Calculated properties

crystal; space group; case; method; result; lab value
YSb3Si4As16Te12; P1; -; DFT (r2SCAN); "ρ 4.64 g/cm^3; formation energy with respect to competing phases 6 meV per atom; cohesive energy 3.06 eV atom⁻¹"; -
SrThCu2Ge2N2; P4mm; -; DFT (r2SCAN); "ρ 7.92 g/cm^3; cohesive energy 4.85 eV atom⁻¹; DOS(EF) 0.214 per eV per atom"; -
Ti2BO; Cmcm; -; DFT (r2SCAN); "ρ 5.09 g/cm^3; formation energy with respect to competing phases 32 meV per atom; cohesive energy 6.43 eV atom⁻¹; DOS(EF) 0.39 per eV per atom"; -
RbHf4B2BiSe2; P63/mmc; -; r2SCAN+rVV10; "ρ 9.78 g/cm^3; formation energy with respect to competing phases 86 meV per atom; cohesive energy 5.79 eV atom⁻¹; DOS(EF) 0.17 per eV per atom"; -
RuPdCu; R-3m; -; DFT (r2SCAN); "ρ 11.14 g/cm^3; formation energy with respect to competing phases 114 meV per atom; cohesive energy 4.73 eV atom⁻¹; DOS(EF) 0.62 per eV per atom"; -
Sc5Re2O12; C2/m; -; PBE0; ρ 6.10 g/cm^3; -
Mn2Al3; P4132; -; DFT (r2SCAN); "ρ 4.54 g/cm^3; formation energy with respect to competing phases 92 meV per atom; cohesive energy 3.65 eV atom⁻¹; DOS(EF) 0.42 per eV per atom"; -
MnSn5O12; Pmmm; -; r2SCAN+rVV10; "ρ 6.70 g/cm^3; formation energy with respect to competing phases 48 meV per atom; cohesive energy 4.98 eV atom⁻¹"; -
AlCl3; C2/m; non-spin-polarized; DFT (r2SCAN); "ρ 2.37 g/cm^3; cohesive energy 3.65 eV atom⁻¹"; AlCl3 (C2/m): density 2.44 g/cm³ (288 to 298 K), cohesive energy 1395.6 kJ/mol (298 K, standard enthalpy of atomisation)
LaSc7In8F48; R-3; -; r2SCAN0; "ρ 3.71 g/cm^3; formation energy with respect to competing phases 19 meV per atom"; -
InO(NO3); Aem2; -; rev-vdW-DF2; "ρ 3.83 g/cm^3; formation energy with respect to competing phases 28 meV per atom"; -
ordered CuCoTe2.5Se0.5; Pmmn; -; DFT (r2SCAN); "ρ 7.12 g/cm^3; formation energy with respect to competing phases 86 meV per atom; cohesive energy 3.20 eV atom⁻¹; DOS(EF) 0.36 per eV per atom"; -
Chevrel-phase PrMo6Se8; -; -; DFT (r2SCAN); "ρ 7.06 g/cm^3; formation energy with respect to competing phases -7 meV per atom; DOS(EF) 0.56 per eV per atom"; -
cubic perovskite RbNbO3; -; -; DFT (r2SCAN); "ρ 5.70 g/cm^3; formation energy with respect to competing phases 52 meV per atom; cohesive energy 5.82 eV atom⁻¹"; -
ScZrNbAl3; R3m; -; DFT (r2SCAN); "ρ 4.55 g/cm^3; formation energy with respect to competing phases 42 meV per atom; cohesive energy 4.94 eV atom⁻¹; DOS(EF) 0.62 per eV per atom"; -
Pb3Y8Bi5Te24; Cm; -; r2SCAN+rVV10; "ρ 6.52 g/cm^3; cohesive energy 3.85 eV atom⁻¹; DOS(EF) 0.363 per eV per atom"; -